Calculated properties

ordinary-density a-SiO2 constructed with a bond-switching algorithm, one H2O molecule, one amorphous cell, at the diffusion path's bottleneck, nearest atom 2.47 Å from its center in the gas-free matrix, minimum penetrant–matrix distance H–O 1.75 Å by r2SCAN+rVV10 (remark: not checked against measurements; the glass is a bond-switching model; a lower path may be missing) → percolation barrier for permeation through the glass, measured from the free gas -0.10 eV, overall diffusion barrier along the optimal minimum-energy path (MEP) through the glass, referenced to the lowest-energy site 0.45 eV, zero-point energy correction to the permeation barrier 0.09 eV
Si27C18O45H54 model of organosilicate glass (SiCOH) with a methyl-to-silicon ratio of 2:3, one NH3 molecule, single-cell bottleneck, center-to-nearest-atom distance 1.82 Å in the pristine glass, closest gas–glass approach 2.22 Å between H and H by r2SCAN on r2SCAN+rVV10 geometries (remark: not checked against measurements; the glass is a bond-switching model) → percolation barrier for permeation through the glass, measured from the free gas 0.07 eV, overall diffusion barrier along the optimal minimum-energy path (MEP) through the glass, referenced to the lowest-energy site 0.32 eV